DFT results

Compound & Space group & Case & Functional & ¹⁷O principal hyperfine coupling constant (smallest in magnitude) [MHz] & ¹⁷O A-tensor eigenvalue of intermediate magnitude [MHz] & Principal component of A(¹⁷O) with the largest absolute value [MHz] & A_iso^core(¹⁷O) [MHz] \\
\hline
monoclinic hafnia & P21/c & carbon–carbon complex (C_O–C_O), charge +1, spin 1/2, on the O site with 3 Hf at a mean 2.08 Å and the O site with 3 Hf at a mean 2.08 Å, about C1 symmetry, nucleus: O with 4 Hf at 2.15 to 2.26 Å, 2.98 Å from the atom with the most spin & HSE06 & -1.99 & -2.10 & -10.8 & 2.18 \\
low quartz (silica) & - & carbon–copper complex (C_Si–Cu_i), charge +2, spin 1/2, about C1 symmetry, nucleus: O with 2 Si at 1.67 to 1.68 Å and 1 Cu at 1.94 Å, 1.94 Å from the atom with the most spin & HSE06 & -12.0 & -12.1 & -26.5 & 2.75 \\